| Formula | Theory | Remark | Result |
|---|---|---|---|
| amorphous La50Al31Hf19 oxide | r2SCAN with HSE06's shift | a learned potential made the glass | calculated E_Tauc 5.54 eV; refractive index at a wavelength of 633 nm 1.956 |
| lanthanum hafnium oxynitride glass (Hf/(La+Hf) = 0.05, N/(N+O) = 0.15) | DFT-r2SCAN | a learned potential made the glass | static k value 27.0 |
| melt-quenched amorphous Zn29.8Ge10.5In3.5O56.1 | r2SCAN with HSE06's shift | a learned potential made the glass | refractive index at a wavelength of 633 nm 1.943 |
| melt-quenched amorphous Zn13.8Ge10.9W7.2Ga4.3O63.8 | r2SCAN+rVV10 | a learned potential made the glass | material density 5.361 g/cc; Young's modulus 66.4 GPa; average cation CN 4.51; mean nearest-neighbour bond distance 1.878 Å; energy of formation ΔEf -1.86 eV per atom |
| amorphous iron-cobalt-boron (53 at.% Fe, 30 at.% Co and 17 at.% B) | DFT-r2SCAN | a learned potential made the glass | material density 7.731 g/cc; mean number of nearest neighbours 12.3; mean nearest-neighbour bond distance 2.472 Å; energy of formation ΔEf 0.0175 eV per atom |
| amorphous Ge18Si6Se76 | DFT-HSE06 | a learned potential made the glass | calculated electronic gap not counting tail states 2.45 eV |
| melt-quenched amorphous germanium-tellurium-sulfur (35 at.% Ge, 50 at.% Te and 15 at.% S) | r2SCAN+rVV10 | a learned potential made the glass | material density 4.899 g/cc; Young's modulus 22.4 GPa; mean number of nearest neighbours 2.73; mean nearest-neighbour bond distance 2.565 Å; energy of formation ΔEf -0.0155 eV per atom |
| amorphous B40W32Mo18Ti10 | DFT-r2SCAN | a learned potential made the glass | material density 11.68 g/cc; mean number of nearest neighbours 11.4; mean nearest-neighbour bond distance 2.583 Å; energy of formation ΔEf -0.119 eV per atom |
| melt-quenched amorphous Al17.5Si14.8Y4.7B1.9O52N9.2 | DFT-r2SCAN | a learned potential made the glass | static k value 7.88 |
| melt-quenched amorphous silicon-sulfur (15 at.% Si and 85 at.% S) | r2SCAN+D3 | a learned potential made the glass | per-atom formation energy -0.243 eV per atom |
| melt-quenched amorphous Si19.5La10.6Ti3.5B1.8O64.6 | r2SCAN with HSE06's shift | a learned potential made the glass | calculated E_Tauc 4.78 eV; refractive index at a wavelength of 633 nm 1.740 |
| amorphous cobalt-iron-boron (51 at.% Co, 27 at.% Fe and 22 at.% B) | DFT-r2SCAN | a learned potential made the glass | material density 7.936 g/cc; mean number of nearest neighbours 12.1; mean nearest-neighbour bond distance 2.414 Å; energy of formation ΔEf -0.000938 eV per atom |